First-principles data

Calculations on a (101) slab of tetragonal Nb$_5$Ga$_3$ (I4/mcm, No. 140) (11.3 Å thick layer) with HSE yield a N(E) within ~0.2 eV of E$_F$ of 0.621 states/eV per atom. Calculations on a (100) slab of monoclinic Nb$_4$Ru$_5$Co (C2/m, No. 12) (13.3 Å thick layer) with GGA-PBEsol yield a N(E) within ~0.2 eV of E$_F$ of 0.706 states/eV per atom. With r²SCAN, we obtain for hexagonal Sc$_3$AgAl$_3$Ge$_2$ (P$\bar{6}$2m, No. 189) a N(E) within ~0.2 eV of E$_F$ of 0.517 states/eV per atom. With GGA-PBEsol, we obtain for the (010) surface of Ru2PtGa3 (Cmmm) (12.7 Å film) a N(E) within ~0.2 eV of E$_F$ of 0.474 states/eV per atom.